First-principles data

| Formula | Case | Method | Remark | Mode-averaged phonon scattering rate at 2 THz due solely to defect-induced mass disorder [ns⁻¹] | Mode-averaged phonon scattering rate at 3 THz due solely to defect-induced mass disorder [ns⁻¹] | Mode-averaged phonon scattering rate at 4 THz due solely to defect-induced mass disorder [ns⁻¹] | Mode-averaged phonon scattering rate at 6 THz due solely to defect-induced mass disorder [ns⁻¹] | Mode-averaged phonon scattering rate at 8 THz due solely to defect-induced mass disorder [ns⁻¹] | Mode-averaged phonon scattering rate at 12 THz due solely to defect-induced mass disorder [ns⁻¹] |
|---|---|---|---|---|---|---|---|---|---|
| zinc-blende SiC | antimony-for-silicon substitution, defects of charge +1 at 1 × 10²⁰ cm⁻³, no scattering by free electrons or holes | PBEsol (partly with r²SCAN force constants) + T-matrix and Boltzmann transport | the same calculation in r2SCAN missed its lab check on dopants that give free carriers; from a small supercell, whose images affect the defect strongly | 1.1 | 9.8 | 86 | 220 | 74 | 63 |